Simulation summary

According to transition-state theory on ωB97M-V//r2SCAN+rVV10, the reaction C4H11O3Si* + H2O → Si(nBu)(OH)3 + OH* at a full inhibitor layer of butyltrihydroxysilane (bound by Si(nBu)(OH)3 + OH* → SiC4H11O3* + H2O; 4.2 per nm²) on a-HfO$_2$ with an OH site density of 6.7 sites/nm² (1.19 nm² cell, gas at 10 Pa) (remark: r2SCAN+rVV10 missed its lab check on layers' densities and losses; a higher saddle may lie on the way; a lower path may exist; one patch of a glass that a learned potential made; the loss may only thin the layer; the reference surface relaxed to a lower form) has a log10 of net reaction events per site per second at 150 °C, disregarding competing reactions of -7.0, a log10 of net reaction events per site per second at 250 °C, disregarding competing reactions of -3.8, a log10 of net reaction events per site per second at 350 °C, disregarding competing reactions of -2.1 and a log10 of net reaction events per site per second at 450 °C, disregarding competing reactions of -1.6.